- P$_2$Se$_3$ [P2$_1$/c, no. 14], 2D sheet, layer count 3: HSE06 electron affinity 3.46 eV
- LaYO$_3$(11$\bar{2}$0) slab [P$\bar{3}$m1, no. 164], 7.6 Å thick: PBEsol electron affinity 1.35 eV